Computed values

r²SCAN+rVV10 predicts that amorphous Si91H9 at 2.364 g/cm³ (remark: a learned potential made the glass; this method failed its lab check; its conductivities tend to be low) has an AF thermal conductivity at 300 K of 0.712 W/(m·K) and a thermal diffusivity κ/(ρc) at 300 K of 0.405 mm²/s. r²SCAN+rVV10 gives a-Se-As-Ge-S (28 at.% As, 23 at.% Ge and 17 at.% S, balance Se) (remark: a learned potential made the glass) an isochoric specific heat capacity from harmonic phonons at 100 K of 0.229 J/(g K), an isochoric specific heat capacity from harmonic phonons at 150 K of 0.284 J/(g K), an isochoric specific heat capacity from harmonic phonons at 200 K of 0.313 J/(g K), an isochoric specific heat capacity from harmonic phonons at 250 K of 0.329 J/(g K), an isochoric specific heat capacity from harmonic phonons at 300 K of 0.339 J/(g K) and an isochoric specific heat capacity from harmonic phonons at 400 K of 0.350 J/(g K). r²SCAN+rVV10 gives a-HfScON (26 at.% Hf, 11.7 at.% Sc, 48 at.% O and 14.3 at.% N) (remark: a learned potential made the glass) an optical relative permittivity ε_opt of 5.12 and a static permittivity εs of 23.1. r²SCAN+rVV10 predicts that amorphous tin gallium silicon zinc oxide (Sn0.51Ga0.27Si0.12Zn0.1O1.765) (remark: a learned potential made the glass) has a mean Z*_Ga of 3.01 e, a mean Z*_O of -1.99 e, a mean Z*_Si of 3.40 e, a mean Z*_Sn of 4.04 e and a mean Z*_Zn of 2.23 e. r²SCAN+rVV10 predicts that amorphous indium zinc silicon tin oxide (In0.54Zn0.34Si0.06Sn0.06O1.39) (remark: a learned potential made the glass) has a ρ of 6.21 g cm⁻³. DFT-HSE06 gives a-SiAlON (32.5 at.% Si, 2.1 at.% Al, 60.2 at.% O and 5.2 at.% N) (remark: a learned potential made the glass) a theoretical band gap including tail states of 4.862 eV. DFT-r2SCAN predicts that a-Mo3B2 (remark: a learned potential made the glass; this method failed its lab check) has a total thermal conductivity k (100 K) of 2.18 W/(m·K), a total thermal conductivity k (150 K) of 3.11 W/(m·K), a total thermal conductivity k (200 K) of 3.97 W/(m·K), a total thermal conductivity k (250 K) of 4.81 W/(m·K), a total thermal conductivity k (400 K) of 7.30 W/(m·K) and a total thermal conductivity k (500 K) of 9.00 W/(m·K). r²SCAN+rVV10 predicts that a-Si0.289C0.373N0.337:H (17 at.% H, 2.571 g/cc) (remark: a learned potential made the glass) has a k_min(300 K) in the Cahill-Pohl model of 1.7 W/(m·K), a κ_min (Cahill-Pohl, high-T limit) of 2.6 W/(m·K), a longitudinal wave velocity of 9.79 km/s and a shear wave velocity of 5.63 km/s. a learned potential predicts that amorphous Si67La33 oxide has a ρ of 3.705 g cm⁻³, an atomic number density of 67.283 atoms/nm³ and a mean coordination number (CN) of cations of 4.992. r²SCAN+rVV10 gives amorphous indium tin aluminum hafnium oxide (In0.38Sn0.36Al0.18Hf0.08O1.72) (remark: a learned potential made the glass; this method failed its lab check; its conductivities tend to be low) an AF thermal conductivity at 300 K of 0.822 W/(m·K) and a thermal diffusivity κ/(ρc) at 300 K of 0.326 mm²/s. DFT-HSE06 gives Be on Hf's site in amorphous HfO2 (remark: this method missed its lab check; a learned potential made the glass; only 2 of 6 sites gave a value) a 1σ site-to-site variation in the vertical trap level above EV, charge state change -2 to -1 of 0.04 eV. r²SCAN+rVV10 predicts that a-SiAlZrON (22.9 at.% Si, 11.6 at.% Al, 4.3 at.% Zr, 40.4 at.% O and 20.8 at.% N) (remark: a learned potential made the glass; this method failed its lab check; its conductivities tend to be low) has an AF thermal conductivity at 300 K of 1.06 W/(m·K) and a thermal diffusivity κ/(ρc) at 300 K of 0.501 mm²/s. r²SCAN+rVV10 predicts that a-HfLaSiON (20.3 at.% Hf, 15.8 at.% La, 4.5 at.% Si, 31.5 at.% O and 27.9 at.% N) (remark: a learned potential made the glass) has an isochoric specific heat capacity from harmonic phonons at 500 K of 0.327 J/(g K) and an isochoric specific heat capacity from harmonic phonons at 600 K of 0.337 J/(g K). DFT-r2SCAN predicts that the O_i defect in a-Ta2O5 (site average) (remark: the same calculation in HSE06 failed its lab check; a learned potential made the glass) has an E(+/0) - E_VBM of 1.03 eV, an E(0/−) - E_VBM of 1.49 eV, an E(−/2−) - E_VBM of 0.90 eV, an E(0/2−) - E_VBM of 1.20 eV and an E(+/2−) - E_VBM of 1.14 eV. DFT-r2SCAN gives the Cu_Hf defect in a-Al2HfO5 (site-mean value, Fermi energy at the valence band edge, chemical potentials from face-centered cubic copper and hexagonal close-packed hafnium) (remark: the same calculation in HSE06 failed its lab check; a learned potential made the glass) a formation energy in charge state 0 of 10.77 eV, a formation energy in charge state -1 of 11.20 eV, a formation energy in charge state -2 of 12.78 eV and a formation energy in charge state -3 of 16.14 eV. r²SCAN with HSE06's shift gives amorphous Sn74Ga18Zn8 oxide (remark: a learned potential made the glass) a theoretical Tauc band gap of 2.149 eV and a refractive index at a wavelength of 633 nm of 2.085.